hybrid DFT (HSE06) run on monoclinic CsCoPO4 finished: size of the largest magnetic moment inside any cobalt atomic sphere = 2.53 Bohr magnetons